First-principles data

V6RuPd (Pm-3), neutral Ru vacancy, 32-atom cell; MS-PBEl; D(E) averaged from about 0.4 eV below to about 0.4 eV above E_F: 1.067 states/eV per atom
Pd2Sn4Sb (R-3m), Co substituting for Pd, 1 in 8; GGA-PBEsol; D(E) averaged from about 0.4 eV below to about 0.4 eV above E_F: 0.506 states/eV per atom
A15 V3Pd, Au dopant on a Pd site (Au_Pd), substituted fraction x = 1/8; AM05; D(E) averaged from about 0.4 eV below to about 0.4 eV above E_F: 1.372 states/eV per atom
TaSi7C8 (Cm, monoclinic), neutral Si antisite on the C site (SiC) (site 2 of 8), periodic cell with 32 atoms; vdW-DF-cx; D(E) averaged from about 0.4 eV below to about 0.4 eV above E_F: 0.118 states/eV per atom
IrGe4 (P3121), Ca substituting for Ir, 1 in 6; optB88-vdW; D(E) averaged from about 0.4 eV below to about 0.4 eV above E_F: 0.318 states/eV per atom
YZr2Ga9 (P4/mmm, tetragonal); GGA-PBEsol (remark: doubtful); D(E) averaged from about 0.4 eV below to about 0.4 eV above E_F: 0.376 states/eV per atom
In3GaN2As2 (Amm2, orthorhombic), neutral N antisite on the As site (NAs), periodic cell with 32 atoms; r²SCAN; D(E) averaged from about 0.4 eV below to about 0.4 eV above E_F: 0.110 states/eV per atom
NiSnSb (R-3m, rhombohedral), In dopant on a Sn site (InSn), 25% In doping; LDA (VWN); D(E) averaged from about 0.4 eV below to about 0.4 eV above E_F: 0.487 states/eV per atom